Calculated properties

Within r2SCAN+D3(BJ), fluorite-type germanium oxide (P = 6 GPa) (remark: doubtful: it includes the strain energy of another functional's geometry) is found to have an enthalpy relative to the P6222 phase of 266.1 meV atom⁻¹.
Within PET-OMAD-S+D3(BJ) (machine-learned potential), α-cristobalite-type carbon dioxide (P = 9 GPa) is found to have an enthalpy relative to the P6222 phase of -286.2 meV atom⁻¹.